DFT results

At the rev-vdW-DF2 level, AlCl₄ on Al-terminated Al₃Ti(110) (remark: some starts fell apart, so it may be short-lived) shows a minimum bond length from adsorbed-species aluminum to surface titanium of 2.76 Å, a shortest adsorbate-surface Al-Al bond length of 2.92 Å, a minimum bond length from adsorbed-species chlorine to surface aluminum of 2.35 Å and a max. Al-Cl bond length (adsorbate) of 2.45 Å. At the rev-vdW-DF2 level, Al(C₂H₅)Br₂ adsorbate on Al-terminated γ-TiAl (110) shows a minimum bond length from adsorbed-species aluminum to surface titanium of 2.79 Å, a shortest adsorbate-surface Al-Al bond length of 2.91 Å, a minimum bond length from adsorbed-species bromine to surface aluminum of 2.48 Å, a max. Al-Br bond length (adsorbate) of 2.66 Å, an Al–C bond length in the adsorbate of 2.00 Å and a C-C bond length of the adsorbed species of 1.53 Å.